AlGa5Sb6 in P3m1, no. 156, neutral vacant antimony site (site 4 of 6), supercell size: 36 atoms by PBE (remark: doubtful) → M_tot per cell 0.333 μB, maximum local spin moment 0.023 μB
Hf2S6Ti in P-3m1, no. 164, indium substitutional on hafnium, 25% In doping by r²SCAN (remark: doubtful) → M_tot per cell 0.010 μB, maximum local spin moment 0.003 μB
beta-quartz BeF2, copper substitutional on beryllium, 1 of 9 replaced by LDA+U → M_tot per cell 1 μB, maximum local spin moment 0.812 μB
Cl6Cs5Rb in P-3m1, no. 164, oxygen substitutional on chlorine (site 3 of 3), 1 of 18 replaced by r2SCAN+D4 → M_tot per cell 1 μB, maximum local spin moment 0.963 μB